Computed values

Calculations on the point defect C_Al in Al4Sb3As (space group P-43m, #215) (alloy with ordered site occupancies) with r2SCAN+rVV10 yield a distance from the C atom to its nearest neighbour, As (charge 0) of 2.26 Å, a displacement of the C atom from the lattice site (charge 0) of 0.06 Å, a distance from the C atom to its nearest neighbour, Sb (charge -1) of 2.29 Å and a displacement of the C atom from the lattice site (charge -1) of 0.17 Å.